Crystal  Space group  Case  Method  Minimum optical mode frequency at Γ from a machine-learning force field (MLFF, imaginary modes negative) [cm-1]  Highest Γ-point phonon frequency without LO-TO splitting (machine-learning potential) [cm-1]  Minimum phonon frequency over cell-doubling q-points with a machine-learned interatomic potential (negative values denote imaginary frequencies) [cm-1]  Frequency of the most unstable phonon mode with a machine-learned interatomic potential (negative, or 0 if all modes are stable) [cm-1]  MLIP maximum phonon frequency [cm-1]  Average vibrational frequency calculated with a machine-learned force field [cm-1]
Cd₁₃Mg₂Sr₆As₁₄  P3̄, No. 147  element: Cd  a learned potential, harmonic, on a structure that the potential relaxed and DFT didn't  35  264  23  0  267  127